Crystal & Space group & Theory & Result \\
\hline
monoclinic Ba2PtIn3 & Cm & r2SCAN & average volume per atom 31 Å3/atom \\
tetragonal CdIn2Se4(101) slab & P-42m & r2SCAN+rVV10 & surface energy 0.6 J/m² \\
TaNb2WS8 & Imm2 & r2SCAN, for the best-conducting or the mean polarisation & lowest plasmon energy ħω_p (highest-conductivity or averaged polarization) 1.02 eV \\
cubic Nd3Au3Bi4 & I-43d & r2SCAN+rVV10 & ΔHf -0.9 eV per atom \\